AlTlCaS₄ in Cmcm was studied in LDA, where its electron effective mass m* equals 0.23 m₀.
Within r2SCAN+D3(BJ), TiSi₅C₆ in P3m1 is found to have an electron effective mass m* of 0.51 m₀.
Within GGA-PBEsol, LuCdNO in Pmma is found to have an electron effective mass m* of 0.24 m₀.
TiAg₂S₃ in Cc was studied in GGA-PBEsol (remark: doubtful), where its electron effective mass m* equals 1.08 m₀.
Within rVV10, SnGaAlI₆ in R3 is found to have an electron effective mass m* of 0.40 m₀.
Within HSE, Mg2CdZnSe4 in P-4m2 is found to have an electron effective mass m* of 0.17 m₀.
Within mTASK, Na4KI5 in Immm is found to have an electron effective mass m* of 0.37 m₀.
Within r²SCAN, Ag₂SrBaSbAs in C2/m (remark: doubtful) is found to have an electron effective mass m* of 0.32 m₀.